HSE06 ΔSCF on r2SCAN+rVV10 geometries predicts that a surface Hf atom (bonded to 6 O, and to N of the adsorbate; 1.5 Å below the adsorbate-free surface's top heavy atom; one of 2 alike) beside the adsorbed product of the step O-Hf(NEtMe)3* + O → O-Hf(NEtMe)2(NMeCHMe)* + OH (earlier: Hf(NEtMe)4 binds at O-H and loses NEtMe as HNEtMe) on hydroxyl-covered monoclinic HfO2(-111) with OH densities of 2.3 nm⁻² (terminal) and 2.3 nm⁻² (bridging) (areal coverage of 0.76 per square nanometer) (remark: its lab check passed, but had no case like this; the product may have lower forms; less sure, as electrons probably drifted into a level that the hole pulls down; less sure for a transition metal in a compound) has a Hf 4f7/2 chemical shift referenced to the substrate's own Hf 4f7/2 line of -0.14 eV.